* bare TiN(100), reacted HI (split into I (on Ti) and H (on Ti)), coverage 0.86 per nm²: r2SCAN on r2SCAN+rVV10 geometries (remark: other products may be lower) surface work function in the presence of the adsorbate 4.34 eV